As₂Se₃ (C2/m, no. 12), W substitutional on As (WAs) (3-fold site), 1 in every 12 substituted; MACE-MPA-0 (machine-learned potential) (remark: doubtful: it includes the strain energy of another functional's geometry); ΔE_sub: 0.8 eV
Ta-Nb-Ru-Cu compound Ta₂NbRu₂Cu, (110)-cut slab, thickness ≈ 8 Å, Ni substituted for the outermost Ru; DFT (PBEsol); mean nearest-neighbour distance: 2.503 angstrom; thickness excluding van der Waals radii: 6.632 angstrom; substituent–host nearest-neighbor distance in the film: 2.386 angstrom
Rh-Ni-Zn compound Rh₄NiZn, (100)-cut slab, ca. 13 Å thick, in the ordered crystal's own setting, outermost Ni sites occupied by Pt; DFT (PBEsol); mean nearest-neighbour distance: 2.592 angstrom; thickness excluding van der Waals radii: 11.22 angstrom; substituent–host nearest-neighbor distance in the film: 2.639 angstrom
Fe-Zn compound FeZn₂ (Cmcm, no. 63); MACE-MPA-0 (machine-learned potential); mean atomic volume: 13 Å³ per atom
Ti-Cu-Al compound Ti₃Cu₂Al₄ (C2/m, no. 12); AM05; near-Fermi-level density of states (DOS, window half-width ≈ 0.2 eV): 0.616 states/eV per atom
Ba2WO5 (Pnma), Pb substituting for W, 1 in 4; DFT (r2SCAN); unit-cell parameter a: 7.588 angstrom; unit cell dimension b: 5.763 angstrom; length of lattice vector c: 11.58 angstrom; change in average atomic volume: 3.093 %
Zr-Co-Ga compound Zr₂CoGa₃, (101̄0)-cut slab, ca. 9 Å thick, in the ordered crystal's own setting, outermost Ga sites occupied by Si; DFT (r2SCAN); electron work function: 3.6 eV
Fe-Ga-Al compound Fe₅GaAl₄ (P4/mmm, no. 123); PBEsol+DMFT; largest long-lived d-shell local moment in the paramagnetic state: 0.622 μ_B; highest instantaneous on-site magnetic moment of the d electrons: 1.756 μ_B; quasiparticle mass enhancement factor m*/m_b: 1.748
Pt-Pd-Zn compound PtPd₈Zn₂ (C2/m, no. 12); DFT (r2SCAN); heat of formation: -0.3 eV atom⁻¹
BaLaRu2Ge2 (P4mm), Pt substituting for Ru, 1 in 8; DFT (r2SCAN); unit-cell parameter a: 4.321 angstrom; length of lattice vector c: 7.975 angstrom; mean dopant–neighbour distance over the 4 closest atoms: 2.564 angstrom; change in average atomic volume: -0.155 %
indium manganese fluoride (InMnF₃) (Ama2, no. 40); HISS (remark: not the ground state); magnetic moment: 1.0 μB/atom
V2WSi2, (100) film, about 10 Å thick (on the ordered crystal's own axes), with Nb for the outermost V; DFT (PBEsol); near-Fermi-level density of states (DOS, window half-width ≈ 0.2 eV): 0.707 states/eV per atom